First-principles data

near-interfacial V_O defect with one H atom added, a-HfO2 on a-In2O3, distance from interface 1 into the amorphous In2O3: 0.6 Å
functional: HSE06
remark: one site in one model; a metastable level; the glass itself may hold the carrier; the passivant doesn't stay bonded at the defect; this method missed its lab check
ε(+2/+1) − E_VBM, a-In2O3: 1.55 eV